{"compound": "Ba2Se3", "space_group": "Cmc21", "method": "r²SCAN+rVV10", "hole mass (along b) [m_e]": 0.17, "hole mass (along c) [m_e]": 3.9, "hole mass (along a) [m_e]": 12}
{"compound": "HgSeHI", "space_group": "R3m", "method": "r²SCAN+rVV10", "volume [Å³ per atom]": 28.2}
{"compound": "AlBa6Sb2", "space_group": "P-62m", "method": "r²SCAN+rVV10", "plasma frequency [eV]": 1.32, "rms Fermi velocity [×10⁵ m/s]": 2.17, "resistivity times mean free path [×10⁻¹⁶ Ω m²]": 69.3, "spin polarisation of current [%]": 49}
{"compound": "SnIrY2", "space_group": "P21/m", "method": "DFT-r2SCAN", "mean Bader basin volume (Y) [Å³]": 16.7, "mean Bader basin volume (Ir) [Å³]": 32.1, "mean Bader basin volume (Sn) [Å³]": 34.4}